Formula & Case & Theory & Remark & Result \\
\hline
a-HfO2 with an OH site density of 6.7 sites/nm² & reaction [C5HF6O2]* + HfCl4 → Cl* + [C5HF6O2]HfCl3* at a full inhibitor layer of hexafluoroacetylacetone (enol) (bound by Hhfac + OH* → C5HO2F6* + H2O; 2.5 per nm²), less one molecule per cell,, simulation cell cross-section 1.19 nm² & rev-vdW-DF2//r2SCAN+rVV10 & not checked against measurements; a lower path may exist; one patch of a glass that a learned potential made; the reference layer relaxed to a lower form; the top may be a constrained point on the way into the layer; the top of the way in, as none of the reaction's own was located & transition-state level, with the zero of energy at the separated reactants -0.31 eV \\
clean (100) surface of TiN & reaction Mo(CO)6 → Mo(CO)5* + CO* at a full inhibitor layer of benzotriazole (bound by benzotriazole → C6H4N3* + ½ H2; 5.0 per nm²), surface cell area 1.78 nm², p = 10 Pa & transition-state theory on rev-vdW-DF2//r2SCAN+rVV10 & not checked against measurements; from a constrained structure, not a true saddle; the final products' energy is unknown; with estimated vibrations & log10 of the net rate per site in s⁻¹ at 150 °C, ignoring competing reactions -92.0; log10 of the net rate per site in s⁻¹ at 250 °C, ignoring competing reactions -74.8; log10 of the net rate per site in s⁻¹ at 350 °C, ignoring competing reactions -63.1 \\